Calculations on the (100) surface of MgMn2Ga [I4/mmm] with r2SCAN yield a work function of 4.11 eV.
Calculations on the (10-10) surface of Fe8Si [R-3] with r2SCAN yield a work function of 4.76 eV.
Calculations on the (001) face of orthorhombic Mn6Mo5Si8 [Pnma] with r2SCAN yield a work function of 4.53 eV.
Calculations on the (210) face of cubic GaVTi2 [Fm-3m] with r2SCAN yield a work function of 3.85 eV.
Calculations on the (101) face of tetragonal FeScC [P42/mmc] with r2SCAN yield a work function of 3.26 eV.
Calculations on the (100) face of tetragonal GaPd6Hf [P4/mmm] with r2SCAN yield a work function of 4.54 eV.
Calculations on the (10-12) surface of Cr2CN [P63/mmc] with r2SCAN yield a work function of 4.07 eV.
With r2SCAN, we obtain for the (112) face of tetragonal GaInV6 [P4/mmm] a work function of 4.53 eV.
With r2SCAN, we obtain for the (10-12) face of hexagonal BeTaB [P63/mmc] a work function of 4.70 eV.
With r2SCAN, we obtain for the (111) face of tetragonal manganese monosilicide (MnSi) [P4/mmm] a work function of 3.94 eV.
Calculations on the (111) face of tetragonal Fe5Ti4Gd [P4/m] with r2SCAN yield a work function of 3.43 eV.
Calculations on the (111) face of orthorhombic Pd2Li2H [Cmce] with PBEsol yield a work function of 3.63 eV.
With r2SCAN+D4, we obtain for the (11-22) surface of TiHg2 [P6/mmm] a work function of 3.91 eV.
Calculations on the (110) surface of Sc4As3 [P4/nmm] with r2SCAN+rVV10 yield a work function of 3.31 eV.
Calculations on the (010) face of orthorhombic CrY2C2 [Pnma] with r2SCAN yield a work function of 3.54 eV.
Calculations on the (011) face of orthorhombic NiFe [Pmma] with r2SCAN yield a work function of 4.59 eV.
With r2SCAN, we obtain for the (11-20) face of trigonal Mo4W3Nb2 [P-3m1] a work function of 4.58 eV.
With r2SCAN, we obtain for the (01-15) face of rhombohedral hafnium nitride (HfN) [R-3m] a work function of 3.29 eV. Experimentally, HfN (Fm-3m) has a work function of 3.7 eV.
With r2SCAN, we obtain for the (10-10) face of trigonal dichromium nitride (Cr2N) [P-31m] a work function of 3.78 eV. In the lab, Cr2N (P-31m) shows a work function of 3.45 eV (film, ion-plasma coating, glow-discharge cleaned, contact potential difference).
With r2SCAN, we obtain for the (114) face of tetragonal GaMn [I41/amd] a work function of 4.31 eV.
Calculations on the (101) face of tetragonal Pd3CoS4 [P42/m] with PBEsol yield a work function of 5.31 eV.
With r2SCAN, we obtain for the (0001) face of trigonal Mn2Te3 [P-31c] a work function of 4.48 eV.
Calculations on the (111) face of cubic MnMo [Fd-3m] with PBEsol yield a work function of 3.96 eV.
Calculations on the (101) face of orthorhombic CoSmSi2 [Cmcm] (treated as non-magnetic) with r2SCAN yield a work function of 3.96 eV.